Simulation summary

[r2SCAN with HSE06 band edges] Ba2Sc2(B2O5)(BO3)2 (C2/c), interstitial H, in the growth that favours it most: charge-state +1 formation energy (E_F at the VB maximum) = -1.65 eV, charge-state -1 formation energy (E_F at the VB maximum) = 5.18 eV
[r2SCAN with HSE06 band edges] orthorhombic magnesium vanadium nitride (Mg2VN3) (Cmc21, orthorhombic), vanadium antisite on the Mg site, growth conditions giving the lowest defect formation energy (remark: further charges may be stable): charge-state +3 formation energy (E_F at the VB maximum) = -3.69 eV, charge-state +2 formation energy (E_F at the VB maximum) = -2.53 eV, charge-state +1 formation energy (E_F at the VB maximum) = -0.90 eV